GaN (gallium nitride), nearest-neighbor In_Ga–N_i pair, spin state with total moment 1 μB for defect charge 0 and 0 μB for defect charge -1 | HSE06 + one-dimensional multiphonon theory (remark: the pair isn't bound at some charges; such values missed their lab check badly, and real capture can be far faster) | direct non-radiative multiphonon capture cross-section for electrons at 300 K, defect initially in charge state 0 9.5e-16 cm² | direct non-radiative multiphonon capture cross-section for electrons at 150 K, defect initially in charge state 0 1.2e-15 cm² | direct non-radiative multiphonon capture cross-section for electrons at 450 K, defect initially in charge state 0 8e-16 cm² | C_n (300 K, direct multiphonon capture, defect charge q = 0 before capture) 2.5e-08 cm³/s | E_σ for electron capture near 300 K, initial charge state q = 0 -0.01 eV
diamond cubic Si in Fd-3m, Ge on Si's site next to Zn on Si's site, net spin 1 μB at charge -1 and 0 μB at charge -2 | HSE06 + one-dimensional multiphonon theory (remark: the carrier changes its orbital on the way; such values missed their lab check badly, and real capture can be far faster) | direct non-radiative multiphonon capture cross-section for electrons at 300 K, defect initially in charge state -1 1.7e-18 cm² | direct non-radiative multiphonon capture cross-section for electrons at 150 K, defect initially in charge state -1 1.5e-19 cm² | direct non-radiative multiphonon capture cross-section for electrons at 450 K, defect initially in charge state -1 5.1e-18 cm² | C_n (300 K, direct multiphonon capture, defect charge q = -1 before capture) 3.5e-11 cm³/s | E_σ for electron capture near 300 K, initial charge state q = -1 0.08 eV